Al–F bond cleavage (Al(N(CH₃)₂)2F* → Al(N(CH₃)₂)2* + F*) on the Al/Ru termination of RuAl(110) by rev-vdW-DF2 → dTS(Al-F), breaking bond 2.45 Å, magnitude of the TS imaginary frequency with the slab atoms held fixed 110 cm^-1, net charge on the adsorbate at the saddle point (Bader partitioning) -0.15 e, ΔZPE‡ (forward) -0.07 eV
the reaction AlH(CH3)2* → Al(CH3)2* + H* on Al/Sc-terminated Al3Sc(111) precovered with 8.6 CH3 per nm², 1.16 nm² cell by harmonic transition-state theory on r2SCAN+rVV10//rev-vdW-DF2 (remark: the same calculation in rev-vdW-DF2 missed its lab check on clean surfaces' barriers) → lg(k_fwd/s⁻¹) at 200 °C 2.8, lg(k_fwd/s⁻¹) at 300 °C 4.3, lg(k_fwd/s⁻¹) at 400 °C 5.4, base-10 logarithm of the per-site reverse rate constant in s⁻¹ at 300 °C and unit coverages 5.0, log10 of the reactive sticking coefficient at 300 °C, neglecting site blocking by the layer -7.7
initially bare rutile GeO2(110), after replacing 5.6 O per nm² by 2 Cl each, removal of one surface atom as GeCl4(g), 1.07 nm² cell by r2SCAN+rVV10 (remark: not checked against measurements; a rebuilt layer, which a real surface needn't reach; an upper bound; sensitive to the slab's thickness) → removal energy of the most easily removed site found, with surface species providing any ligands 1.04 eV
reaction Ni(tmeda)Cl* + Al(CH3)3Cl* → Ni(tmeda)(CH3)Cl* + Al(CH3)2Cl* on Al-terminated Ni2Al3(10-11), tmeda: tetramethylethylenediamine by harmonic transition-state theory on r2SCAN+rVV10//rev-vdW-DF2 (remark: the same calculation in rev-vdW-DF2 missed its lab check on barriers; a bond is so stretched that an adsorbate may be little more than its pieces) → base-10 logarithm of the per-site reverse rate constant in s⁻¹ at 300 °C and unit coverages 2.4
Al₃V [I4/mmm, no. 139], antisite disorder, D0₂₂, LRO parameter 0.00 on a scale from 0 (random) to 1 (ordered), ferromagnetic initial moments by r2SCAN on PBEsol geometries (remark: a cell changed shape, which a film might not allow; this functional tends to overestimate metals' moments) → N(EF) 0.52 states/(eV atom), E − E_perfect per atom 0.214 eV/atom
MgO, titanium-hydrogen pair (Ti_Mg–Hᵢ), charge -1, spin 1, about C3v symmetry, nucleus: O with 6 Mg at 2.07 to 2.13 Å, 4.72 Å from the atom with the most spin, mean of 6 alike by HSE06 hybrid DFT → ¹⁷O isotropic hyperfine coupling constant -0.28 MHz, ¹⁷O anisotropic HFCC A_aniso (A∥ = A_iso + 2A_aniso) -0.12 MHz, quadrupolar coupling constant χ of oxygen-17 0.62 MHz, EFG asymmetry parameter η 0.04, net spin within the atom's Voronoi cell 0.001 electrons
amorphous gallium-zinc oxide (1:2 Ga:Zn), hydroxyl's O at an O vacancy holding two H (charge +2) by HSE06 on r2SCAN geometries (remark: such values missed their lab check; a learned potential made the glass; some sites include a lasting rearrangement of the glass) → average absolute ¹⁷O quadrupole coupling constant C_Q for 7 sites 5.56 MHz, 7-site minimum of the magnitude of C_Q = eQV_zz/h for O-17 4.44 MHz, maximum absolute nuclear quadrupole coupling constant C_Q of oxygen-17 among 7 sites 6.42 MHz, spread (1 s.d.) in the absolute value of the nuclear quadrupole coupling constant C_Q of ¹⁷O among 7 sites 0.77 MHz
(101̄1)-oriented ZrB₂ surface [P6/mmm, no. 191], AlB₂ type, 17.4 Å slab, (1×1) relaxed, 1.45 Å interlayer cut, B/B terminated, B at 2.00 Å depth below the outermost atom by r2SCAN meta-GGA → atomic displacement along the outward surface normal from the bulk-truncated position 0.03 Å, lateral atomic relaxation from the bulk-truncated position 0.01 Å, Bader effective charge Q -0.83 e, d_min(B-B) 1.829 Å